PET-OMat-S (machine-learned potential) gives tetragonal V<sub>2</sub>Pd<sub>3</sub> (I4/mmm) (remark: without LO-TO splitting) a highest-frequency Γ mode without LO–TO splitting of 265 1/cm.

DFT-LDA gives open-framework Si (Si24) (Cmcm) a wavenumber of the lowest-lying optical phonon at the Brillouin zone centre (negative if imaginary) of 54.31 1/cm.